First-principles data

LAK on r²SCAN geometries predicts that a Ga atom (bonded to 4 O; 2.43 Å from the defect) at an O vacancy holding two H (charge +2; as one H on metal and a hydroxyl; the missing O was bonded to 2 Ga and 1 Zn; nearest metals Ga at 1.7 Å, Ga at 1.9 Å, In at 4.0 Å, Ga at 4.0 Å and Zn at 4.2 Å) in low-density amorphous InGaZnO$_{4}$ (5.24 g/cm³) (remark: such values missed their lab check; a learned potential made the glass) has a ⁷¹Ga C_Q of 9.5 MHz. DFT (PBEsol) gives a 2-atom Ta cluster on Ir(111) (lowest form found, unreacted with the surface) (remark: the same calculation in r2SCAN+rVV10 missed its lab check) an island binding energy per atom with respect to well-separated adatoms (> 0 if bound) of -0.27 eV, an energy cost of splitting off one atom as an isolated adatom of -0.53 eV, a per-atom energy with the bulk metal as zero of 0.39 eV and an average binding energy per atom of the supported cluster, free-atom reference (positive = bound) of 8.54 eV. rev-vdW-DF2 predicts that *RuO$_{3}$ → *RuO$_{2}$ + *O on Ru(0001) predosed with iodine to 5.9 atoms nm⁻² (slab cell with a surface area of 1.02 nm²) (remark: the saddle has no imaginary mode on a rigid slab) has a ruthenium-oxygen distance in the activated complex (bond being broken) of 2.13 angstrom, a net atomic Bader charges summed over the adsorbate in the transition state of -1.30 e and a zero-point vibrational energy correction to the forward reaction barrier of -0.03 eV. ωB97M-V//ωB97X-D3(BJ) gives the gas-phase dissociation CH2F2 → CHF2 + H (remark: not checked against measurements) a bond dissociation energy (BDE) at 0 K of 4.29 eV. ωB97M-V/C-PCM//B3LYP-D4 gives the aqueous cleavage of the Si-As bond of Si(OH)3-AsH2 (a cluster model of arsenic-doped silicon) by water (3 further explicit waters, in pure water, associative path) (remark: this method missed its lab check) a Gibbs energy change ΔG for forming the prereaction complex from the separated reactants at 25 °C of 10.6 kJ mol⁻¹, a Gibbs free energy of the first intermediate (adduct) relative to the separated reactants at 25 °C of 59.4 kJ mol⁻¹, a Gibbs free energy of TS2 (Si–As bond cleavage) relative to the separated reactants at 25 °C of 72.8 kJ mol⁻¹, a free energy of intermediate 2, with the bond cleaved and a new group on the centre, relative to the isolated reactants at 25 °C of 63.7 kJ mol⁻¹ and a G(product complex) − G(separated reactants) at 25 °C of -61.9 kJ mol⁻¹. LDA on r²SCAN+rVV10 geometries gives the 180° domain wall on (10-10) in wurtzite Ga0.833Y0.167N (the zigzag inversion boundary IDB*, one random arrangement of 216 sites) (remark: not checked against measurements) a domain wall energy of 244 mJ/m² and a mean DW migration barrier, planar wall, per step of 465 mJ/m². r²SCAN+rVV10 predicts that a loss peak (mostly the Si-H stretch of SiH bonded to three Si) in the infrared difference spectrum (after less before, reacting groups only, field normal to the surface, 20 cm-1 line width) of the step SiH2Cl2(g) → SiH2Cl* + Cl* (at two bonded surface atoms (bare Si and bare Si)) on otherwise H-terminated Si(110) (1.3 nm² per periodic cell) (remark: the product may have lower forms) has a harmonic normal-mode frequency of 2150 1/cm. r²SCAN+rVV10//PBE0-D3(BJ) predicts that the gas-phase reaction Al(CH3)2Cp → Al(CH2)Cp + CH4 (remark: not checked against measurements) has a reaction enthalpy at 298 K of 227.8 kJ mol⁻¹. ωB97M-V//ωB97X-D3(BJ) gives formation of the F⁺ fragment ion from gaseous TeO$_{2}$F$_{2}$⁺ by neutral loss of TeO$_{2}$F (remark: not checked against measurements) a dissociation energy D_0 of 8.65 eV. r²SCAN+rVV10//rev-vdW-DF2 predicts that an adlayer of atomic Si on Si-terminated tetragonal WSi2(112) (slab cell with a surface area of 1.24 nm²) (remark: not checked against measurements; the surface itself rearranges; lies above a mixture of thinner and denser layers in rev-vdW-DF2) has an adsorbate formation energy averaged over the layer, 9.6 nm⁻², with chemical potentials set by SiH$_{4}$(g) and H$_{2}$(g) of 0.09 eV. ωB97M-V/SMD//B3LYP-D4 gives the breaking of the Si–N linkage by the OH⁻ ion in water for hydrogen-rich nitride or polysilazane modeled as the SiH(NH$_{2}$)$_{2}$-NHSiH$_{3}$ cluster (associative attack at 1 molar etchant, with 3 more water molecules included explicitly) (remark: this method missed its lab check; ωB97M-V's Si-N barriers are far below those from measured etch rates) a gas-phase electronic component of the free-energy barrier at 25 °C of -47.3 kJ mol⁻¹, a solvation contribution to the Gibbs free energy of activation (implicit solvent, 25 °C) of 26.9 kJ mol⁻¹, a ΔZPE‡ at 25 °C of 14.3 kJ mol⁻¹, a thermal enthalpy contribution to the Gibbs free energy of activation at 25 °C of -7.7 kJ mol⁻¹ and a −TΔS contribution to ΔG‡ at 25 °C of 70.4 kJ mol⁻¹. r²SCAN+rVV10 gives the reaction O-H* + SiMe3(NMe2) → O-SiMe3* + HNMe2 (first ligand exchange) on OH-terminated α-cristobalite SiO$_{2}$(101), 4.9 single SiOH/nm² (in-plane supercell area 1.63 nm²) a zero-point correction to E$_{a}$ from the adsorbed state of 0.06 eV, a zero-point correction to E$_{TS}$, with the separated reactants as the zero of energy of 0.05 eV, a zero-point vibrational contribution to ΔE$_{ads}$ in the pre-reaction state of -0.01 eV and a zero-point energy correction to the reaction energy from the separated reactants to the separated products of 0.05 eV. HSE06 on r²SCAN+rVV10 geometries gives m-phase Hf$_{0.5}$Zr$_{0.5}$O$_{2}$ (P21/c) containing yttrium at 12.5% and niobium at 12.5% of all cations (unstressed, disorder represented by a single Hf$_{12}$Zr$_{12}$Y$_{4}$Nb$_{4}$O$_{64}$ quasirandom cell) (remark: not checked against measurements) a theoretical bandgap energy (counting any defect levels) of 4.4 eV. ωB97X-D3(BJ) predicts that the gas-phase reaction Hf(CH3)2Cp2 + HOSiH2OSiH2OH → Hf(OSiH2OSiH2OH)(CH3)Cp2 + CH4 (second reactant: a molecular model of a pair of neighbouring silanols; surface modeled: silica) has a H-O Mayer bond order (longer reacting bond in the second reactant) of 0.93. PBEsol on HSE06 geometries predicts that the model's only In atom bonded to seven O in the amorphous In3GaZn2O8 in a stack of amorphous HfO$_{2}$/amorphous In$_{3}$GaZn$_{2}$O$_{8}$ heterostructure (remark: atoms' shifts narrowly missed their lab check; one small model of the interface) has an In 3d initial-state CLS with respect to the average line position in the a-In$_{3}$GaZn$_{2}$O$_{8}$ interior of -0.35 eV. r²SCAN on r²SCAN+rVV10 geometries predicts that an unsupported 8-cation-layer Hf$_{0.5}$Zr$_{0.5}$O$_{2}$ (100) slab cleaved from the tetragonal P42/nmc phase (Miller indices referred to a 3.6 × 3.6 × 5.2 Å cell, alternating Hf and Zr planes, under +3% biaxial strain, clean surfaces) (remark: not checked against measurements) has an energy of the equally strained parent crystal relative to the unstrained bulk monoclinic (P21/c) phase of 142.4 meV per cation. ωB97M-V//PBE0-D3(BJ) predicts that the gas-phase reaction WHBr4 → WBr3 + HBr (remark: not checked against measurements; unsure, as CCSD(T) disagrees; spin-contaminated; the products need a change of spin) has a one-step activation enthalpy at 298 K of 167.3 kJ mol⁻¹, a G$_{TS}$ − G$_{reactants}$ at 298 K and 1 bar, single step of 160 kJ mol⁻¹, a G$_{TS}$ − G$_{reactants}$ at 500 K and 1 bar, single step of 156 kJ mol⁻¹ and a G$_{TS}$ − G$_{reactants}$ at 700 K and 1 bar, single step of 154 kJ mol⁻¹. r²SCAN+rVV10 predicts that Sc-doped polar orthorhombic (Pca2_1) Hf$_{0.5}$Zr$_{0.5}$O$_{2}$ with Sc on 6.25% of cation sites, compensating vacancies on 1.56% and uncompensated vacancies on 1.56% of the O sites (unstressed, one Hf$_{15}$Zr$_{15}$Sc$_{2}$O$_{62}$ SQS, +P to −P along the lowest unconstrained path located, 32 f.u. switched) (remark: not checked against measurements; its saddle is one of uniform reversal; a path that begins at a vacancy wasn't tried) has a polarization switching barrier of 36.2 meV per formula unit. r²SCAN+rVV10 gives a free-standing (011) film of 5 cation layers cut from polar orthorhombic (Pmn21) HfO2 (indexed on a 3.4 × 5.1 × 3.8 Å cell, with 2 H2O taken up on each face per 43 Å² cell, faces named by its polarization as cut) (remark: not checked against measurements; the film left that phase as it relaxed, and what it became depends on the search) an avg. bond length (cation layer no. 1 from the +P surface) of 2.127 angstrom, an avg. bond length (cation layer no. 2 from the +P surface) of 2.121 angstrom, an avg. bond length (cation layer no. 3 from the +P surface) of 2.120 angstrom, an avg. bond length (cation layer no. 4 from the +P surface) of 2.122 angstrom and an avg. bond length (cation layer no. 5 from the +P surface) of 2.125 angstrom. HSE06 on r²SCAN geometries gives an O atom (neighbours Ga at 1.92 Å (which has 3 O), Zn at 1.95 Å (4 O), Zn at 2.09 Å (4 O), Zn at 2.11 Å (4 O); 2.79 Å from the defect) at an O vacancy (charge +1; the missing O was bonded to 1 In, 2 Ga and 1 Zn; nearest metals Ga at 1.7 Å, Zn at 2.2 Å, In at 2.6 Å, Ga at 2.8 Å and Ga at 3.1 Å) in amorphous In-Ga-Zn-O (In:Ga:Zn = 1:3:6) (remark: not checked against measurements; a learned potential made the glass; this form is never the stable one in HSE06) a ¹⁷O isotropic hfcc of -91.0 MHz, a smallest-magnitude ¹⁷O A-tensor principal component of -80.0 MHz, an intermediate-magnitude ¹⁷O A-tensor principal component of -80.0 MHz and a principal ¹⁷O hyperfine coupling constant of largest magnitude of -114 MHz. rev-vdW-DF2 gives the reaction C2H6* → C2H5* + H* on Hf/N-terminated HfN(100) (remark: not checked against measurements; the program warned about an electronic state) a reaction energy at infinite separation of the adsorbed species of -0.14 eV. DD-PBE0 on r²SCAN geometries predicts that a single Tl atom inserted into an organosilicate glass network (SiCOH) with a 2:3 ratio of methyl groups to Si atoms (E$_{F}$ − E$_{VBM}$ = E$_{g}$/2) (remark: not checked against measurements; the glass is a bond-switching model) has a stable charge state q of 1 e. HSE06 on r²SCAN geometries predicts that an H atom (neighbours Ga at 1.67 Å (which has 4 O), Ga at 1.83 Å (5 O); nearest O at 2.29 and 2.42 Å; H at 2.23 Å) at an O vacancy holding two H (charge 0; as two H on metals; the missing O was bonded to 4 Ga; nearest metals Ga at 1.6 Å, Ga at 2.1 Å, Ga at 2.3 Å, Ga at 2.3 Å and Ga at 3.2 Å) in amorphous In-Ga oxide (In:Ga = 1:2) (remark: such values missed their lab check, which had only other elements; a learned potential made the glass) has a nuclear quadrupole coupling constant C_Q of ²H of 0.077 MHz and a η (EFG) of 0.07. r2SCAN meta-GGA predicts that the Σ21 (4-21)[11-2] symmetric tilt grain boundary in fluorite CoSi2 (remark: not checked against measurements; may depend on the cell's size) has a grain boundary energy (γ$_{gb}$) of 1.268 J m⁻² and an excess volume per unit interface area of 0.23 angstrom. HSE06 hybrid DFT gives Mg at the In position (Mg$_{In}$) in c-indium(III) oxide (charge +1, spin 1, on the In site with 6 O at a mean 2.19 Å, about C1 symmetry, nucleus: O with 1 Mg at 2.20 Å and 2 In at 2.20 to 2.30 Å, with the most spin) (remark: a lower, rearranged state exists) a ¹⁷O principal hyperfine coupling constant (smallest in magnitude) of 38.1 MHz, a ¹⁷O principal hyperfine coupling constant (middle by magnitude) of 38.8 MHz, a ¹⁷O principal hyperfine coupling constant (largest in magnitude) of -139 MHz and a core correction A$_{1c}$ to the ¹⁷O Fermi-contact hyperfine coupling of 51.0 MHz. scalar-relativistic ωB97M-V predicts that an isolated pair of neutral Sb and Te atoms (lowest electronic state found, relative to the separate atoms) (remark: not checked against measurements) has an interaction energy at a separation of 0.35 Å of 9642.2 eV, an interaction energy at a separation of 0.4 Å of 6754.9 eV, an interaction energy at a separation of 0.45 Å of 4900.2 eV, an interaction energy at a separation of 0.5 Å of 3631.1 eV, an interaction energy at a separation of 0.6 Å of 2054.7 eV and an interaction energy at a separation of 0.7 Å of 1210.5 eV. DFT (PBEsol) gives polar orthorhombic (Pca21) HfO2 with Ga on 12.5% of the cation sites and Nb on 12.5% of the cation sites (stress-free, one quasi-random Hf24Ga4Nb4O64 cell, uniform polarization reversal with the polar and spacer layers swapping roles) (remark: not checked against measurements) a polarization switching barrier of 33.5 meV per formula unit, an energy of the switched state relative to the initial state, with the dopant sites unchanged of 12.2 meV per formula unit and a spontaneous polarization P$_{s}$ (half the switched charge along c) of 44.8 μC cm⁻². r²SCAN+rVV10 predicts that one Sn atom on free-standing monolayer GaSe with one Se vacancy in the upper face (where it lands from above) has a Bader charge on the Sn atom of 0.16 e, a Hirshfeld magnetic moment of Sn of 0.70 Bohr magnetons, a M$_{tot}$ of 2 Bohr magnetons and a minimum Sn–Ga separation of 2.83 angstrom. ωB97M(2) with measured sublimation enthalpies and rev-vdW-DF2's formation energy of the solid gives the reaction Ni(iPr-dad)2(g) + SiCl4(g) + 2 H2(g) → NiSi(s) + 2 CH3C(CH2)NH2(g) + 2 CH2CNH(g) + 3 C2H4(g) + 4 HCl(g) (iPr-dad: 1,4-diisopropyl-1,4-diazabutadiene) (remark: the same calculation in ωB97M-V missed its lab check) a change in enthalpy on reaction, ΔH, at 298 K of 7.94 eV. r²SCAN+rVV10 gives the band of the Ge-H stretch of GeH bonded to Ge and two Si (mixed with the Ge-H stretch of GeH bonded to two Ge and Si; 2 modes per cell) on Si0.5Ge0.5(100), with OH on each dimer's Si and H on its Ge, on alternate sides of the row (1.2 nm² per periodic cell) (remark: one random arrangement of the alloy) a harmonic freq. (intensity-weighted avg.) of 2036 1/cm, a ν$_{anh}$ (Morse estimate) of 1954 1/cm and a harmonic vibrational frequency upon H-to-D isotopic substitution of 1449 1/cm. transition-state theory on r²SCAN+rVV10 predicts that the reaction N-H* + MoOCl4 → N-MoOCl3* + HCl on amorphous Si2N2O with 1.7 NH2, 3.4 OH and 3.4 NH per nm² (1.18 nm² cell, gas at 10 Pa) (remark: this method missed its lab check on sticking probabilities; a lower path may exist; its edge-sharing tetrahedra may be unusually reactive; one patch of a glass that a learned potential made; other bonds change too; the slab has a lower form; with estimated vibrations) has a log10(A / s⁻¹) for the reaction from the adsorbed state at 250 °C of 11.6 and a log10(k/s⁻¹) from the adsorbed state at 250 °C of 3.2. r²SCAN+rVV10//rev-vdW-DF2 predicts that the reaction Cu(acac)* + H* → Cu* + Hacac* on Al-terminated θ-CuAl2(001) (Hacac: acetylacetone (enol), acac: acetylacetonate) (remark: the same calculation in rev-vdW-DF2 missed its lab check; the surface itself rearranges) has an activation barrier from reactants adsorbed at infinite separation of 1.24 eV.